[r²SCAN on HSE06 geometries] ordered Hf0.5Zr0.5O2 (Pc), La_Hf–H_i pair, polar orthorhombic phase, Hf and Zr in alternate (001) planes, charge +1, spin 1/2, about C1 symmetry, nucleus: O with 1 O at 2.07 Å, 1 Hf at 2.09 Å, 1 Zr at 2.11 Å and 1 La at 2.31 Å, with the most spin (remark: a lower, rearranged state exists; in a test radical the isotropic part was over 25% off the all-electron value): ¹⁷O Fermi contact term = -82.4 MHz, ¹⁷O dipolar hyperfine coupling T (A∥ = a_iso + 2T) = -80.1 MHz
[PBEsol on HSE06 geometries] theta-Al2O3, V_O–V_O pair, charge +1, spin 1/2, on the O site with 3 Al at a mean 1.83 Å and the O site with 3 Al at a mean 1.79 Å, about C1 symmetry, nucleus: O with 3 Al at 1.76 to 1.84 Å, 3.47 Å from the atom with the most spin (remark: this charge is never the stable one): ¹⁷O Fermi contact term = -14.8 MHz, ¹⁷O dipolar hyperfine coupling T (A∥ = a_iso + 2T) = -2.46 MHz, nuclear quadrupole coupling constant of ¹⁷O = 4.00 MHz, Voronoi spin population of the atom = 0.024 electrons
[r²SCAN on HSE06 geometries] monoclinic HfO2 (P21/c), Ca_Hf–S_O pair, charge -1, spin 1/2, on the O site with 3 Hf at a mean 2.08 Å, about C1 symmetry, nucleus: O with 3 Hf at 2.09 to 2.20 Å and 1 Ca at 2.35 Å, 2.94 Å from the atom with the most spin (remark: this charge is never the stable one; in a test radical the isotropic part was over 25% off the all-electron value): ¹⁷O Fermi contact term = -15.4 MHz, ¹⁷O dipolar hyperfine coupling T (A∥ = a_iso + 2T) = -6.12 MHz
[r²SCAN on HSE06 geometries] m-ZrO2, point defect Ru_Zr, charge +1, spin 3/2, about C1 symmetry, nucleus: O with 1 Ru at 1.93 Å and 2 Zr at 2.12 Å, 1.93 Å from the atom with the most spin (remark: in a test radical the isotropic part was over 25% off the all-electron value): ¹⁷O Fermi contact term = -5.61 MHz, ¹⁷O dipolar hyperfine coupling T (A∥ = a_iso + 2T) = -4.16 MHz